Computed values

- reaction Rh(hfac)* + O* → Rh* + CF3C(O)2CHC(CF3)O* on Rh(211), hfac: hexafluoroacetylacetonate: RPBE//rev-vdW-DF2 ΔE‡ from the separately adsorbed reactants 1.94 eV
- hydroxylated α-cristobalite SiO2(101) (4.9 OH/nm², single silanols), etch step (*O)3Si(NH2) + HF(g) → (*O)2SiF(NH2) + *OH (HF breaking the Si-O back bond), 1.63 nm² surface cell: HSE06-D3(BJ)//r²SCAN+rVV10 with a CCSD(T) cluster correction (remark: not checked against measurements) energy of adsorption before reaction (negative = favourable) -0.68 eV, relative energy of the product (separated reactants = 0) 0.33 eV
- amorphous InGaZnO4 of low density (4.75 g/cm³), O atom (neighbours Ga at 1.86 Å (which has 4 O), Ga at 1.92 Å (4 O), In at 2.10 Å (5 O); 2.63 Å from the defect) at an O vacancy holding one H (charge +1; as H on metal; the missing O was bonded to 1 In, 2 Ga and 1 Zn; nearest metals Ga at 1.9 Å, Ga at 2.2 Å, In at 2.3 Å, Zn at 2.5 Å and Ga at 3.0 Å): r²SCAN ΔSCF (remark: not checked against measurements; a learned potential made the glass; without the cell's charged background, about 0.2 eV higher per unit of positive charge) O 1s core-level binding energy shift relative to the O average in the defect-free film 0.55 eV
- wurtzite AlN (space group P63mc), interstitial H, charge -1: r2SCAN Al Bader charge averaged over 3 atoms located 1.7 Å from the center of the defect 2.41 e, N Bader charge averaged over 6 atoms located 2.3 Å from the center of the defect -2.38 e, Al Bader charge averaged over 3 atoms located 2.6 Å from the center of the defect 2.40 e, Al Bader charge averaged over 3 atoms located 3.6 Å from the center of the defect 2.40 e
- Na2AuSn3 (space group P63/mmc), r2SCAN structure: LAK ⟨vF⟩ 5.76 ×10⁵ m/s
- the aqueous cleavage of the Si-N bond of Si(NHSiH3)(OSiH3)(OH)-NHSiH3 (a cluster model of silicon oxynitride) by F⁻, 3 further explicit waters, etchant at 1 mol/L, associative path: r²SCAN-D4/SMD//B3LYP-D4 (remark: this method missed its lab check; ωB97M-V's Si-N barriers are far below those from measured etch rates) ΔG‡(25 °C, largest rise from reactants or any earlier minimum) 50.8 kJ mol⁻¹, log10 of the pseudo-first-order Eyring rate constant per bond in s⁻¹ at 25 °C and 1 mol/L etchant 3.9
- clean Ru(0001) surface, reaction Hf(NMe2)4 → C8H23HfN4* + H* (by C-H scission; Hf(NMe2)4 = tetrakis(dimethylamido)hafnium) at a full inhibitor layer of hexafluoroacetylacetone (enol) (bound by Hhfac → C5HO2F6* + ½ H2; 2.5 per nm²), cell footprint 1.57 nm², gas pressure set to 10 Pa: transition-state theory on r²SCAN+rVV10 (remark: not checked against measurements; a product has no bond to the surface, and might desorb; the inhibitors move aside, over an unknown barrier; with estimated vibrations) decadic logarithm of the reverse reaction rate constant, k in s⁻¹, at 250 °C 2.0
- gaseous MoHF2, name: difluorohydridomolybdenum: ωB97X-D3(BJ) zero-point energy EZP 0.260 eV
- CrB-type TaB, (001) single crystal, in-plane transport perpendicular to [100], fully diffuse surface scattering (p = 0): r²SCAN + a Boltzmann size-effect model (remark: not checked against measurements; its bulk resistivity comes from a calculation that missed its lab check) line resistivity at 295 K (5 nm CD, aspect ratio 1) 30.1 micro-ohm cm, line resistivity at 295 K (10 nm CD, aspect ratio 1) 19.4 micro-ohm cm, line resistivity at 295 K (20 nm CD, aspect ratio 1) 13.8 micro-ohm cm
- the aqueous cleavage of the Si-Si bond of SiH2-SiH2 in the ring SiH2(SiH2)5 (a cluster model of amorphous silicon) by OH⁻, 3 further explicit waters, etchant at 1 mol/L, associative path: LC-ωPBE-D3(BJ)/SMD//B3LYP-D4 (remark: this method missed its lab check) ΔG of the reactant complex vs. separated reactants (25 °C) 30.3 kJ mol⁻¹, Gibbs free energy change at 25 °C from the separated reactants to transition state 1 (Si-O bond-forming step) 57.6 kJ mol⁻¹, relative free energy ΔG of the adduct IM1 at 25 °C (separated reactants taken as zero) 44.2 kJ mol⁻¹, ΔG(separated reactants → TS2) for Si–Si bond cleavage at 25 °C 67.7 kJ mol⁻¹, G_rel of intermediate 2 after bond scission and attachment of a new group to the center (25 °C, reference: separated reactants) 48.1 kJ mol⁻¹, ΔG‡ for H transfer via TS3 measured from the separated reactants at 25 °C 50.4 kJ mol⁻¹
- gaseous SnH2I⁻, singlet, anion of: dihydridoiodotin: ωB97X-D3(BJ) central atom–ligand distance d(Sn–H) 1.782 Å, Sn–I interatomic distance 2.844 Å, H-Sn-H bond angle 92 deg, H–Sn–I valence angle 93 deg
- oxygen vacancy in amorphous In–Zn–O (In:Zn = 1:2), 156-atom cell, configuration 3: HSE06 (relaxed in HSE06) (remark: a learned potential made the glass; not checked against measurements; the RPA puts such levels lower in energy) CTL (+2/0) depth from the CBM, most stable site at each charge -0.29 eV
- Yb-doped monoclinic Hf0.5Zr0.5O2 (P21/c) with Yb on 6.25% of cation sites and charge-compensating vacancies on 1.56% of O sites, 0 GPa, Hf15Zr15Yb2O63 quasirandom supercell, single configuration: r2SCAN (remark: not checked against measurements) mean high-frequency relative permittivity 4.63
- gaseous AlF2Br⁻, doublet, anion of: bromodifluoroaluminium: ωB97X-D3(BJ) central atom–ligand distance d(Al–F) 1.701 Å, Al–Br interatomic distance 2.388 Å, Br–Al–F valence angle 107 deg, F-Al-F bond angle 109 deg
- gas-phase dissociation TaF5(SMe2) → TaF5 + Me2S: ωB97M-V//ωB97X-D3(BJ) (remark: not checked against measurements) 0 K bond dissociation energy 1.00 eV
- reaction [TiO(H2O)5]²⁺ + C6H8O7 ⇌ [Ti(C6H7O7)(OH)(H2O)3]²⁺ + 2 H2O in aqueous solution, ligand, in any protonation state: citrate: ωB97M-V/C-PCM//B3LYP-D4 with no outer waters (remark: not checked against measurements, and ωB97M-V/SMD's mean absolute error on binding constants is 8.1 log units) log_10 K (25 °C) 1.4